First-principles data

Hf0.5Zr0.5O2:La,Y (P21/c monoclinic), La on 3.12% and Y on 3.12% of cation sites, compensating vacancies on 1.56% of O sites (stress-free, Hf15Zr15LaYO63 SQS supercell, one configuration) was studied in LDA (remark: not checked against measurements), where its minimum pseudocubic lattice parameter equals 5.088 Å, its intermediate axis length of the pseudocubic unit cell equals 5.183 Å and its largest of the three pseudocubic cell lengths equals 5.246 Å.
Y-doped monoclinic HfO2 (P21/c) with Y on 6.25% of cation sites and charge-compensating vacancies on 1.56% of O sites (stress-free, Hf30Y2O63 SQS supercell, one configuration) was studied in HSE06 (remark: not checked against measurements), where its minimum pseudocubic lattice parameter equals 5.147 Å, its intermediate axis length of the pseudocubic unit cell equals 5.192 Å and its largest of the three pseudocubic cell lengths equals 5.315 Å.